Computed values

Q: What does RPBE//r2SCAN+rVV10 give for the reaction Si-H* + SbCl3 → Si-SbCl2* + HCl (ligand exchange on a hydrogen-ended surface) on Si(100) (2×1) surface with two H per dimer, one on each dimer atom (1.18 nm² supercell) (remark: not checked against measurements)?
A: The adsorption energy before reaction (negative if bound) is 0.30 eV, the energy of reaction between isolated reactants and isolated products is 0.74 eV, the reaction energy ΔE, separated reactants → adsorbed products (before desorption) is 0.87 eV and the desorption energy of the gaseous product is -0.13 eV.

Q: What does rev-vdW-DF2 give for CH2CH2OH adsorbed on Ru(0001) precovered with 1.3 cod per nm² (1.59 nm² cell, cod: 1,5-cyclooctadiene)?
A: The Bader charge on the adsorbate (net) is -0.33 e, the work function shift upon adsorption is -0.26 eV and the maximum harmonic vibrational wavenumber of the adsorbate is 3436 1/cm.

Task: estimate the HSE06 on r2SCAN geometries result for a Zn atom (neighbours O at 1.92, 1.97, 1.99 and 2.04 Å; nearest metal Ga at 2.87 Å; 5.03 Å from the defect) at an O vacancy holding one H (charge 0; as H on metal; the missing O was bonded to 1 Ga and 2 Zn; nearest metals Ga at 1.8 Å, Zn at 1.9 Å, Zn at 1.9 Å, Zn at 3.2 Å and Zn at 3.3 Å) in amorphous Ga-Zn oxide (Ga:Zn = 1:5) (remark: a learned potential made the glass; it may ionize in a larger cell; this form is never the stable one in HSE06).
Answer: local s spin magnetization inside the PAW sphere 0.003 electrons, p contribution to the atom's net spin in its projector augmented-wave (PAW) sphere 0.002 electrons and d-projected spin population within the atomic PAW sphere 0.001 electrons

Q: What does r2SCAN give for an O atom (bonded to 4 In; 2.88 Å from the defect) at an O vacancy holding one H (charge +1; as H on metal; the missing O was bonded to 4 In; nearest metals In at 2.0 Å, In at 2.4 Å, In at 2.5 Å, In at 2.7 Å and Zn at 3.1 Å) in amorphous In-Zn oxide (In:Zn = 5:1) (remark: such values missed their lab check; a learned potential made the glass; the sign means little, as η is near 1)?
A: The ¹⁷O C_Q is 2.71 MHz and the EFG asymmetry parameter η is 0.91.

Task: estimate the PBEsol + Kubo-Greenwood result for antisite disorder in platinum dialuminide (space group Fm$\bar{3}$m) (degree of long-range order η = 0.00, 1 for perfect order, 0 for a random alloy, no lattice vibrations, isotropic average) (remark: not checked against measurements; the lattice partly rebuilt itself on relaxing; a cell changed shape, which a film might not allow).
Answer: residual (zero-temperature) resistivity 145 μΩ cm

Q: What does PBEsol give for the band of the Hf-F stretch of F bonded to Hf and Mo (mixed with the skeletal bend at Mo bonded to five F and two O; Hf-O stretch of OH bonded to two Hf; the lower in wavenumber of 2 such; one mode per cell) at the reacting site before the step O-MoF5* + H2O → O-MoF4(OH)* + HF (earlier: MoF6 binds at O-H and loses F as HF) on ($\bar{1}$11) facet of monoclinic HfO$_2$ hydroxylated to 2.3 terminal and 2.3 bridging OH sites per nm² (1.3 nm² surface cell) (remark: other bonds also changed, which the equation doesn't show)?
A: The average length of the bonds undergoing the stretching vibration is 2.177 angstrom.

Q: What does r2SCAN ΔSCF on HSE06 geometries give for a Hf atom (bonded to 5 O at 1.99 to 2.24 Å; 2.1 Å from the defect's centre; 3.0 Å into the amorphous HfO2 from the interface) at an O vacancy (charge 0; 3.2 Å into the amorphous HfO2 from the interface) in a stack of HfO$_2$ film on the Si(001) substrate (remark: atoms' shifts narrowly missed their lab check; one small model of the interface; the frozen core made Hf's shifts 21% too large in test molecules)?
A: The Hf 4f binding energy shift relative to the average inside the defect-free amorphous HfO$_2$ is -0.62 eV.

Q: What does r2SCAN give for Cd migration by the vacancy mechanism in TiN (space group Fm-3m) (on N's site, paired with a vacancy of N) (remark: this method missed its lab check)?
A: The extrinsic diffusion activation energy (fixed vacancy concentration) is 3.26 eV.

Q: What does PBEsol on r2SCAN+rVV10 geometries give for a ferroelectric o-phase (Pca21) Hf$_{0.5}$Zr$_{0.5}$O$_2$ (001) layer between two grounded Ir (111) contacts (8 cation layers thick, ordered alloy, fcc Ir strained to match the film, abrupt interfaces, single domain, polarization relative to cubic fluorite) (remark: the same calculation in r2SCAN+rVV10 missed its lab check; the electrode is strained by up to 6.7%; includes any change in the interface's bonding)?
A: The change in electron barrier height on polarisation reversal (pointing away from the electrode minus towards it) is -0.44 eV.

Task: estimate the PBEsol result for the band of the symmetric N-H stretch of weakly hydrogen-bonded NH2 bonded to Si (2 modes per cell) at the reacting site after the step N-H* + SiPh(OMe)3 → N-SiPh(OMe)2* + MeOH on β-Si3N4(0001) with 6.0 NH2 and 6.0 NH per nm² (1.5 nm² cell) (remark: such values missed their lab check in r2SCAN+rVV10; the product may have lower forms).
Answer: harmonic freq. (intensity-weighted avg.) 3365 1/cm

Task: estimate the HSE06 result for substitutional Hf on the Al site paired with an Al vacancy defect in wurtzite aluminium nitride (charge +1, spin 3/2, about Cs symmetry, nucleus: N with 3 Al at 1.87 to 1.89 Å, with the most spin, mean of 2 alike) (remark: the ground state is unsure).
Answer: ¹⁴N isotropic hyperfine coupling constant 9.46 MHz, axial part b of the ¹⁴N hyperfine interaction (A∥ = a$_{iso}$ + 2b) 12.5 MHz, ¹⁴N NQCC 5.58 MHz, EFG asymmetry parameter η 0.02, spin density integrated over the atom's Voronoi cell 0.838 electrons and integrated s spin density inside the atomic PAW sphere 0.021 electrons

Task: estimate the harmonic transition-state theory on rev-vdW-DF2 result for the β-Mo$_2$N(001) surface reaction N$_2$H$_4$(ad) + Br(ad) → NH$_2$NH(ad) + HBr(ad) (Mo/N termination) (remark: this method missed its lab check on barriers; no saddle, and the path may rise further).
Answer: lg(k$_{rev}$/s⁻¹) at 300 °C, site-normalised, unit coverages 11.4

Task: estimate the LDA on PBEsol geometries result for Ti$_{60}$W$_{15}$N$_{25}$ with an amorphous structure (quenched from the melt) (remark: a learned potential made the glass).
Answer: DOS at the Fermi level 0.80 states/(eV atom)

Task: estimate the PBEsol ΔSCF on r2SCAN+rVV10 geometries result for a C atom (in C5H5F3O2; bonded to 3 F and C) of reacted trifluoroacetylacetone (enol) (turned into C6H8F3O2 (with CH3 from the slab, on Si)) on TMS-functionalized α-cristobalite SiO$_2$(101) with 2.4 O-TMS and 2.4 OH per nm² (adsorbed at an areal density of 0.61/nm²) (remark: not checked against measurements; one of several forms of this termination; other products may be lower).
Answer: core-level C 1s binding-energy shift (relative to C bonded to 3 F and C in gaseous Htfac) -1.54 eV

Q: What does HSE06 on r2SCAN+rVV10 geometries give for polar orthorhombic (Pca21) ZrO2 with Y on 6.25% of the cation sites and Nb on 6.25% of the cation sites ((001) film at +2% biaxial strain, one quasi-random Zr28Y2Nb2O64 cell, uniform polarization reversal with the polar and spacer layers swapping roles)?
A: The theoretical band gap E$_g$ (at the transition state) is 4.79 eV.

Task: estimate the harmonic transition-state theory on RPBE//rev-vdW-DF2 result for the reaction Ni(Me-amd)2* → Ni(Me-amd)* + Me-amd* on Ni/Si-terminated NiSi(111) precovered with 1.3 Me-amd per nm² (1.54 nm² cell, Me-amd: N,N'-dimethylacetamidinate) (remark: the surface itself rearranges; may be too fast, as any rise to the separated fragments isn't counted).
Answer: log10 k$_{fwd}$ (s⁻¹) at 200 °C 13.0, log10 k$_{fwd}$ (s⁻¹) at 300 °C 13.1, log10 k$_{fwd}$ (s⁻¹) at 400 °C 13.1 and log10 γ (reaction probability per gas-phase collision with the surface, no blocking by the layer, 300 °C) -1.0